Computed values

## amorphous ternary oxide containing indium and gallium in a mole ratio of 1 to 5, Ga atom (bonded to 5 O at 1.81 to 2.27 Å), defect-free, quenched sample 5
r2SCAN with semicore states results
remark: such values missed their lab check; a learned potential made the glass
gallium-71 quadrupolar coupling C_Q: 25.7 MHz